DFT results

| Compound | Space group | Case | Method | Remark | Result |
|---|---|---|---|---|---|
| diamond cubic Si | Fd-3m | substitutional I | DD-RSH-CAM | - | highest thermodynamically stable charge state 2 e; lowest stable charge state 0.00 e |
| amorphous oxide with a metal composition of In:Ga:Zn = 1:3:2 | - | O atom (bonded to 3 In and 1 Ga; 3.41 Å from the defect) at interstitial H (charge -1; as H on metal; nearest metals Zn at 1.7 Å, In at 1.8 Å, Ga at 2.8 Å, In at 3.2 Å and Zn at 3.2 Å) | LAK on r²SCAN geometries | such values missed their lab check; a learned potential made the glass; the structure isn't a minimum in HSE06; usually not the lowest form at this charge | nuclear quadrupole coupling constant C_Q of ¹⁷O -2.02 MHz |